Calculated properties

Crystal; Space group; Theory; Average volume per atom [A^3/atom]
Pb2BiTaO6; P4/mmm; PBEsol; 15.0